DFT results

Crystal; Space group; Theory; Remark; Excess enthalpy over a mechanical mixture of P63/mmc TiAg3 and P63/mmc TiAl3 [meV/atom]
Ag2AlTi; Cmcm, No. 63; hybrid DFT (HSE06); doubtful: the cell and its end members may not have kept one structure; 2.591